pristine α-MoO3(010), ligand transfer O* + CH3COCl → O-CO(CH3)* + Cl*, which hands Cl to a top Mo atom (originally bonded to 6 O), 1.29 nm² cell by r²SCAN+rVV10 (remark: the slab may be too thin) => equilibrium length of the newly formed Cl-Mo bond in the optimized product structure 2.50 Å, equilibrium length of the newly formed C-O bond in the optimized product structure 1.38 Å